First-principles data

## tetragonal Rh1 Ta1 Ti1 V1 in P4mm, no. 99
r2SCAN results
universal anisotropy: 0.03

## tetragonal Mn1 Zr8 in I4/mmm, no. 139
r2SCAN with spin–orbit coupling results
mL(Mn) with spins along the c direction: -0.005 μB
Mn orbital magnetic moment (spin quantization axis along a): -0.005 μB

## YTaIr2Al in I-4m2
r2SCAN results
EFG tensor eigenvalue Vzz for Ir: -23.4 ×10²¹ V/m²
Ir quadrupolar asymmetry parameter ηQ: 0.70
absolute value of eQV_zz/h at the iridium nucleus: 462 MHz
highest NQR transition frequency for Ir: 249 MHz

## rhombohedral As2 Ca1 Ga2 O7 in R32, no. 155
r2SCAN results
square root of the c-axis mean-square displacement (MSD) of Ca at 298 K: 0.099 Å
rms displacement of Ca perpendicular to c at 298 K: 0.098 Å
square root of the c-axis mean-square displacement (MSD) of Ga at 298 K: 0.104 Å
rms displacement of Ga perpendicular to c at 298 K: 0.086 Å
square root of the c-axis mean-square displacement (MSD) of As at 298 K: 0.097 Å
rms displacement of As perpendicular to c at 298 K: 0.091 Å

## trigonal Ba1 Ga2 Pt2 Sc1 in P-3m1, no. 164
r2SCAN results
EFG tensor eigenvalue Vzz for Pt: 28.4 ×10²¹ V/m²
Pt quadrupolar asymmetry parameter ηQ: 0.00

## AgAlP2S6 in C2
r2SCAN+rVV10 results
per-axis rms displacement of Ag atoms from equilibrium at 298 K: 0.190 Å
per-axis rms displacement of Al atoms from equilibrium at 298 K: 0.103 Å
per-axis rms displacement of P atoms from equilibrium at 298 K: 0.092 Å
per-axis rms displacement of S atoms from equilibrium at 298 K: 0.106 Å

## monoclinic Au2 Ba1 Ge1 S2 Se2 in C2, no. 5
r2SCAN+rVV10 results
EFG tensor eigenvalue Vzz for Au: -42.5 ×10²¹ V/m²
Au quadrupolar asymmetry parameter ηQ: 0.06

## Fe5IrPt4 in Pmmm
r2SCAN with spin–orbit coupling results
MAE density: 0.42 MJ/m³
magneto-crystalline anisotropy energy E_MCA: 0.073 meV per magnetic atom

## cubic Ba4 Mn1 O12 Sb3 in Im-3m, no. 229, for T = 300 K
r2SCAN+U results
four-phonon share of heat-carrying phonon scattering in per cent: 9

## amorphous O-Sr-Ti (20 at.% Sr and 20 at.% Ti, balance O), Al_i
HSE06 results
remark: this method missed its lab check; a learned potential made the glass; only 3 of 6 sites gave a value
1σ site-to-site variation in the vertical trap level above EV, charge state change +2 to +3: 0.53 eV

## trigonal Ag1 Cu1 F6 Mg1 in P-31c, no. 163, for T = 300 K
r2SCAN results
intragrain lattice thermal conductivity along a for a grain size of 100 nm: 2.6 W/mK
κL along b in a single 100 nm grain: 2.6 W/mK
single-grain lattice thermal conductivity κl (c axis, 100 nm grain): 1.4 W/mK

## V4(P4O13)(PO4)(P2O7) in P-1
r2SCAN+U shifted to the HSE06 gap results
direct absorption coefficient at 589 nm: 8.8 per μm